| Compound | Symmetry | Case | Functional | Remark | Result | experiment |
|---|---|---|---|---|---|---|
| orthorhombic WMo2ReS8 | Pmm2 | +1.2% uniaxial strain along [010] | GFN1-xTB (tight binding) | doubtful: it relaxed to a cell whose proportions differ from the given one's by over 8% | density of states within about 0.4 eV of the Fermi energy 0.213 states/eV per atom; strain energy per atom 0.580 meV per atom; uniaxial stress (tension positive) 0.855 GPa | - |
| tetragonal ordered Mg0.5Zn0.5O | P4/mmm | - | WC | - | V/N 9.6 A^3/atom | - |
| cubic cesium calcium hydride | Pm-3m | +1% biaxial strain in the (111) plane | r2SCAN+D4 | - | lowest zone-centre optic mode frequency (negative when imaginary) 113.5 1/cm; average electronic part of the relative permittivity 3.215; polarization-averaged long-wavelength refractive index 1.793; Δn (ne − no) 0.000 | - |
| rhombohedral Al4BiAs2Sb | R3m | - | DFT (PBE) | - | V/N 27.5 A^3/atom | - |
| GdCuSb | P63/mmc | - | DFT (PBEsol) | - | net magnetic moment μ 2.45 μ_B/atom | - |
| Ge2SbAlS5 | P3m1 | - | rev-vdW-DF2 | - | direction-averaged hole mass mh (harmonic mean) 0.918 m_0 | - |
| orthorhombic Rb7CrP4 | Pmn2_1 | - | DFT (PBE) | - | formation enthalpy -0.22 eV per atom | - |
| trigonal NbWMo | P3m1 | at 2 GPa | DFT (PBE) | - | calculated electronic band gap 0.00 eV | - |
| orthorhombic IrSbTe | Pca2_1 | - | SCAN | - | electron band mass 0.64 m_0 | - |
| monoclinic CdMg2ZnO4 | Pm | +2.25% shear strain between [010] and [001] | MACE-MPA-0 (machine-learned potential) | - | strain energy per atom 0.637 meV per atom; τ_shear 0.685 GPa | - |
| rhombohedral KYS2 | R-3m | +3% biaxial strain in the (0001) plane | DFT (PBE) | without LO-TO splitting | maximum zone-center phonon frequency (no LO-TO splitting) 249 1/cm | - |
| antimony telluride | - | two-dimensional (2D) nanosheet, +1% biaxial strain in its plane | DFT (PBE) | without LO-TO splitting | maximum zone-center phonon frequency (no LO-TO splitting) 165 1/cm | - |
| orthorhombic ordered Mg0.25Zn0.75O | Amm2 | +0.75% uniaxial strain along [001] | DFT (PBE) | - | V/N 12.9 A^3/atom | - |
| BaSrTi2O6 | P4mm | - | PET-OMAD-S (machine-learned potential) | - | V/N 12.2 A^3/atom | - |
| monoclinic Nb2Mo2Se5Te3 | Pm | -1.6% uniaxial strain along [001] | PBE+D3(BJ) | - | maximum first-shell Mo–neighbour separation r_max 2.721 Å; mean transverse normal strain 0.245 % | - |
| lanthanum hafnate pyrochlore | - | - | r2SCAN meta-GGA | - | lattice constant a 10.74 Å; volumetric mass density 7.999 g/cc; average nearest-neighbor distance 2.149 Å | a = 10.77 Å (pyrochlore), density 7.84 g/cm³ (pyrochlore) |